Computed values

Formula; Space group; System; Functional; Remark; Density of states within about 0.4 eV of the Fermi energy [states/eV per atom]
Nb5Ta6; C2/m, monoclinic; neutral Ta-site vacancy (site 3 of 3), supercell of 33 atoms; HSE12s; -; 1.126
SnIn2Ni6Sb; Pmm2, orthorhombic; neutral In-site vacancy (site 1 of 2), supercell of 30 atoms; r2SCAN; -; 0.672
Ag4Zn8Ga; Pmm2; Cd substituting for Ag (site 3 of 4), 12.5% Cd; r2SCAN; -; 0.257
CsCl-type AlPd; -; -; HISS; doubtful; 0.271
HfInCuO4; Pmc2_1, orthorhombic; -; HSEsol; -; 0.117
Al8LaMg3; P3m1, trigonal; Ge-for-Al substitution (site 1 of 4), 12.5% Ge-doped; HISS; -; 0.345
Ge6Si5C3; Cm, monoclinic; neutral Ge self-interstitial, supercell of 28 atoms; BEEF-vdW; -; 0.124
WTaO4; Cm, monoclinic; neutral W-site vacancy, supercell of 36 atoms; r2SCAN; -; 0.251
AlB2-type MgB2; P6/mmm, hexagonal; -; LDA; -; 0.220
Sc5Pd2Au; I4/mcm; neutral Sc vacancy (12-fold site), 32-atom cell; r2SCAN; -; 1.033
InCu2Se2S; Cc, monoclinic; neutral Se-site vacancy (next to 3 Cu and 1 In), supercell of 36 atoms; BEEF-vdW; -; 0.429
gamma AlTi; -; Ru-for-Ti substitution, 25% Ru-doped; LDA; -; 0.792